DFT results

Within BLYP, LiScNiSi (space group F-43m, No. 216) (under biaxial strain of +1.2% in the (001) plane) is found to have an average volume per atom of 13.9 Å^3/atom.
Within r2SCAN, Ag3TaSSe3 (space group R3m, No. 160) is found to have an average volume per atom of 29.6 Å^3/atom.
SnS2 (stannic sulfide) (space group Pnnm, No. 58) was studied in PBEsol, where its average volume per atom equals 24.4 Å^3/atom.
RbNaH2Cl4 (space group I422, No. 97) was studied in r2SCAN, where its average volume per atom equals 23.2 Å^3/atom.
Within mBEEF, NaBeP (space group P4/nmm) is found to have an average volume per atom of 15.3 Å^3/atom.
Within r2SCAN, RuSn (space group P213) is found to have an average volume per atom of 17.1 Å^3/atom.
Within MACE-MPA-0 (machine-learned potential), InAlTe2 (space group R-3m, No. 166) is found to have an average volume per atom of 29.1 Å^3/atom.
CaSb (space group P63/mmc, No. 194) was studied in PBEsol, where its average volume per atom equals 31.5 Å^3/atom.